Calculated properties

## Si (Fd3̄m), Nb on Si's site at the 90° Shockley partial, Burgers vector 1/6⟨112⟩, line along ⟨110⟩, glide plane (111), core structure: glide set, with the double-period reconstruction, one defect per 15.4 Å of line
r2SCAN results
remark: not checked against measurements
ε(0/-1) − E_VBM,bulk at the core: 0.51 eV
Fermi level above the bulk VBM at which the defect in the bulk changes between charge states +1 and 0: 0.21 eV
Fermi level above the bulk VBM at which the defect in the bulk changes between charge states 0 and -1: 0.39 eV

## SiC (P6₃mc), C vacancy at the Si core of the Frank partial of vacancy type, 4H polytype, Burgers vector 1/4[0001], line along ⟨11-20⟩, fault plane (0001), lowest core structure found, one defect per 12.3 Å of line
r2SCAN results
remark: not checked against measurements
ε(+1/0) − E_VBM,bulk at the core: 0.93 eV
Fermi level above the bulk VBM at which the defect in the bulk changes between charge states +2 and +1: 1.21 eV
Fermi level above the bulk VBM at which the defect in the bulk changes between charge states +1 and 0: 1.41 eV
Fermi level above the bulk VBM at which the defect in the bulk changes between charge states 0 and -1: 2.30 eV
Fermi level above the bulk VBM at which the defect in the bulk changes between charge states -1 and -2: 2.31 eV

## Ge (Fd-3m), Mn on Ge's site at the perfect screw dislocation, Burgers vector 1/2⟨110⟩, line along ⟨110⟩, core structure: glide set, reconstructed with a double period, one defect per 16.1 Å of line
r2SCAN results
remark: not checked against measurements
Fermi level above the bulk VBM at which the defect in the bulk changes between charge states 0 and -1: 0.13 eV
Fermi level above the bulk VBM at which the defect in the bulk changes between charge states -1 and -2: 0.29 eV

## gallium arsenide (GaAs) (F4̄3m), As vacancy at the As core of the perfect 60° dislocation, Burgers vector 1/2⟨110⟩, line along ⟨110⟩, glide plane (111), core structure: glide set, with a 5/7 ring and a single period, one defect per 16.0 Å of line
r2SCAN results
remark: not checked against measurements
Fermi level above the bulk VBM at which the defect in the bulk changes between charge states +1 and -1: 0.57 eV
Fermi level above the bulk VBM at which the defect in the bulk changes between charge states -1 and -3: 0.81 eV

## gallium nitride (GaN) (P6₃mc), Be on Ga's site at the threading edge (a-type) dislocation, Burgers vector 1/3⟨11-20⟩, line along [0001], glide plane (1-100), core structure: 8 ring, one defect per 10.4 Å of line
r2SCAN results
remark: not checked against measurements
ε(0/-1) − E_VBM,bulk at the core: 0.82 eV